We ran r²SCAN+rVV10 on ZB BeO containing 25% magnesium (cation basis) (zero stress, one Be₃₆Mg₁₂O₄₈ special quasirandom structure (SQS)) and found that its effective coordination number of Be is 3.9, its mean bond length of Be is 1.669 Å, its effective coordination number of Mg is 4.0, its mean bond length of Mg is 1.904 Å, its effective coordination number of O is 3.6 and its mean bond length of O is 1.695 Å.